Task: estimate the DFT-r2SCAN result for a free-standing 1.3 nm thick (110) film of Al3Sc (Pm-3m) (9 atomic layers, both faces Al-terminated, with 4.2 Cl atoms/nm² adsorbed in an ordered layer on the top face) (remark: not checked against measurements).
Answer: E$_{ads}$ per Cl atom (vs. ½ Cl$_2$, negative = exothermic, ZPE excluded) -2.69 eV

Task: estimate the DFT-r2SCAN result for a freestanding 0.65 nm (11$\bar{2}$0) film of molybdenum phosphide MoP (P$\bar{6}$m2) (4 atomic layers thick, top surface covered by an ordered chlorine overlayer at 5.6 atoms nm⁻²) (remark: not checked against measurements; magnetic here, unlike the bulk, perhaps spuriously; the adsorbed atoms are so close that they probably repel and overlap).
Answer: E$_{ads}$ per Cl atom (vs. ½ Cl$_2$, negative = exothermic, ZPE excluded) -2.69 eV

Task: estimate the DFT-r2SCAN result for a free-standing 0.68 nm thick (11-20) film of Ru (P63/mmc) (5 atomic layers, with 5 Cl atoms/nm² adsorbed in an ordered layer on the top face) (remark: not checked against measurements; magnetic here, unlike the bulk, perhaps spuriously).
Answer: E$_{ads}$ per Cl atom (vs. ½ Cl$_2$, negative = exothermic, ZPE excluded) -2.63 eV

Task: estimate the DFT-r2SCAN result for a freestanding 0.71 nm (111) film of Au (Fm$\bar{3}$m) (3 atomic layers thick, top surface covered by an ordered chlorine overlayer at 6.8 atoms nm⁻²) (remark: not checked against measurements; the adsorbed atoms are so close that they probably repel and overlap).
Answer: E$_{ads}$ per Cl atom (vs. ½ Cl$_2$, negative = exothermic, ZPE excluded) -0.65 eV